| crystal | space group | case | functional | remark | result |
|---|---|---|---|---|---|
| monoclinic hafnia | - | (Si_Hf + Si_Hf) complex, ground-state configuration in each charge state | HSE06 | the supercell may bias an open shell's anisotropy; it may have changed its form; not checked against measurements | defect level E(+1/0) − E_v, (001) biaxial strain of -2% 0.952 eV |
| hexagonal gallium nitride | - | (Ca_Ga + P_N) complex, ground-state configuration in each charge state | HSE06 | the pair may not be bound; a charge isn't stable at this strain; not checked against measurements | defect level E(0/-1) − E_v, (001) biaxial strain of -2% 0.874 eV; CTL (0/-1) from the valence band edge at -1% strain, [100] uniaxial loading, most favourable orientation 1.028 eV |
| alpha-quartz silica | P3221 | (V_O + V_Si) complex, ground-state configuration in each charge state | HSE06 | depends on the cell's size; the supercell may bias an open shell's anisotropy; a charge isn't stable at this strain; not checked against measurements | defect level E(-1/-2) − E_v, (001) biaxial strain of -2% 3.635 eV |
| 4H-silicon carbide | - | substitutional vanadium on the Si site paired with a C self-interstitial, ground-state configuration in each charge state | HSE06 | a charge isn't stable at this strain; not checked against measurements | defect level E(0/-1) − E_v, (001) biaxial strain of -2% 1.318 eV |